Calculated properties

crystal, symmetry, case, functional, remark, result
bixbyite In2O3, "Ia-3, No. 206", "Rh_In, on the In site with 6 O neighbours at a mean 2.18 Å, net spin 1 μB at charge +1 and 0 μB at charge 0", DD-r2SCAN, -, mass-weighted atomic displacement between the relaxed +1 and 0 charge states 1.33 amu^½ Å; maximum atomic displacement between charge states +1 and 0 0.09 Å
alpha-Al2O3, "R-3c, No. 167", "Pt_i, net spin 1 μB at charge +3 and 0 μB at charge +2", HISS, the same atoms are lower as another defect, mass-weighted atomic displacement between the relaxed +3 and +2 charge states 2.06 amu^½ Å; maximum atomic displacement between charge states +3 and +2 0.20 Å
wurtzite GaN, -, "V_N-P_N complex, net spin 0 μB at charge +1 and 1 μB at charge 0, in a metastable form at charge +1", HSE06 hybrid DFT, -, mass-weighted atomic displacement between the relaxed +1 and 0 charge states 3.00 amu^½ Å; maximum atomic displacement between charge states +1 and 0 0.19 Å
C, "Fd-3m, No. 227", "Mg_C, net spin 3 μB at charge +1 and 2 μB at charge 0", HISS, -, mass-weighted atomic displacement between the relaxed +1 and 0 charge states 0.54 amu^½ Å; maximum atomic displacement between charge states +1 and 0 0.07 Å